Task: estimate the r²SCAN result for Ti3Ir2AuGa2Al (Amm2).
Answer: DOS near EF (about ±0.2 eV) 0.416 states/eV per atom

Q: What does AM05 give for ScZrIn (I4mm, tetragonal)?
A: The DOS near EF (about ±0.2 eV) is 0.689 states/eV per atom and the average Fermi velocity is 3.752 10⁵ m/s.

Task: estimate the r2SCAN+D3(BJ) result for Ti2CO (R3m).
Answer: DOS near EF (about ±0.2 eV) 0.188 states/eV per atom and average Fermi velocity 2.865 10⁵ m/s

Task: estimate the BEEF-vdW result for TiWGe2Si2 (F222, orthorhombic).
Answer: DOS near EF (about ±0.2 eV) 0.428 states/eV per atom

Q: What does HSE06 give for La2PtZnN (P4/mmm, tetragonal)?
A: The DOS near EF (about ±0.2 eV) is 0.386 states/eV per atom, the Voigt–Reuss–Hill shear modulus is 47.84 GPa, the isotropic Young's modulus in the Voigt–Reuss–Hill (VRH) scheme is 123.2 GPa, the C11 is 164.4 GPa, the C12 is 66.18 GPa and the C13 is 60.46 GPa.

Task: estimate the PBEsol result for Sc2AuCuGe2 (P3m1, trigonal).
Answer: DOS near EF (about ±0.2 eV) 0.234 states/eV per atom, Voigt–Reuss–Hill shear modulus 62.35 GPa, isotropic Young's modulus in the Voigt–Reuss–Hill (VRH) scheme 158.3 GPa, C11 211.6 GPa, C12 106.3 GPa and C13 59.26 GPa

Q: What does PBEsol give for PtIr3 (Cmmm, orthorhombic)?
A: The DOS near EF (about ±0.2 eV) is 1.182 states/eV per atom, the average Fermi velocity is 4.648 10⁵ m/s, the Drude plasma energy ħω_p averaged over directions is 8.728 eV and the ρ0λ averaged over transport directions is 4.201 10⁻¹⁶ Ω m².

Task: estimate the MN12-L result for zincblende CoN (P = 3 GPa).
Answer: DOS near EF (about ±0.2 eV) 0.760 states/eV per atom and average Fermi velocity 4.605 10⁵ m/s